Calculated properties

r²SCAN on HSE06 geometries gives Ge on Si's site next to a vacancy of Si in diamond cubic Si (Fd-3m) (charge +1, spin 1/2, about Cs symmetry, nucleus: Si with 4 Si at 2.35 to 2.36 Å, 3.84 Å from the atom with the most spin) (remark: sensitive to the k-mesh; the isotropic part lacks core polarization) an A_iso(²⁹Si) of -30.3 MHz and a ²⁹Si anisotropic HFCC A_aniso (A∥ = A_iso + 2A_aniso) of -4.84 MHz. PBEsol on HSE06 geometries gives Fe on Si's site in 4H-SiC (P63mc) (4H polytype, charge 0, spin 2, on the hexagonal site of Si, about Cs symmetry, nucleus: Si with 4 C at 1.87 to 1.89 Å, 3.1 Å from the atom with the most spin, mean of 4 alike) (remark: the isotropic part lacks core polarization) an A_iso(²⁹Si) of -8.93 MHz and a ²⁹Si anisotropic HFCC A_aniso (A∥ = A_iso + 2A_aniso) of -0.91 MHz. PBEsol on HSE06 geometries predicts that Ti on Si's site next to a vacancy of N in β-Si3N4 (P63/m) (charge 0, spin 1/2, on the N site with 3 Si at a mean 1.73 Å, about Cs symmetry, nucleus: Si with 4 N at 1.70 to 1.75 Å, 2.96 Å from the atom with the most spin, mean of 2 alike) (remark: the isotropic part lacks core polarization) has an A_iso(²⁹Si) of -16.5 MHz and a ²⁹Si anisotropic HFCC A_aniso (A∥ = A_iso + 2A_aniso) of -0.86 MHz. HSE06 gives B on Si's site next to Ge on Si's site in α-quartz SiO2 (P3221) (charge +1, spin 1, about C1 symmetry, nucleus: Si with 4 O at 1.59 to 1.69 Å, 1.69 Å from the atom with the most spin) (remark: HSE06, which gave the structure, may spread the hole too far; the isotropic part lacks core polarization) an A_iso(²⁹Si) of 10.8 MHz and a ²⁹Si anisotropic HFCC A_aniso (A∥ = A_iso + 2A_aniso) of -0.40 MHz.